[r2SCAN+rVV10] bare wurtzite ZnO(10-10), surface Zn atom (bonded to 3 O, and to O of the adsorbate; 0.1 Å above the adsorbate-free surface's top heavy atom) beside reacted acetic acid (split into C2H3O2 (on Zn) and H (on O)), coverage 0.75 per nm² (remark: other products may be lower): smallest bond length d(Zn–O) = 1.90 angstrom, maximum Zn–O bond length = 2.00 angstrom, surface–adsorbate Zn–O bond length = 1.96 angstrom